Simulation summary

We ran r2SCAN on Sr2CuO4 (I4/mmm) and found that its magnetic moment is 0.00 μB/atom.

When Zr5Sn3 (P63/mcm) is calculated with r2SCAN, the magnetic moment is 0.00 μB/atom.